According to PBEsol, Ti8Zn in I4/mmm has a formation enthalpy of -0.03 eV atom⁻¹.
In the lab, undoped BAs (zincblende, F-43m) shows a band gap of 1.82 eV. At the r2SCAN level, mercury at the boron position in cubic boron monoarsenide (1-in-16 replacement) shows a calculated max. energy gap near E_F of 0.967 eV and a calculated highest occupied to lowest unoccupied eigenvalue gap of 0.000 eV.